DFT results

gas-phase abstraction Si(CH3)3(N(CH3)2) + H → Si(CH3)3(N(CH2)(CH3)) + H2
functional: PBE0-D3(BJ)//ωB97X-D3(BJ)
remark: the same calculation in ωB97M-V missed its lab check on activation energies
activation enthalpy at 298 K relative to the separated reactants on the doublet surface: -5.3 kJ mol⁻¹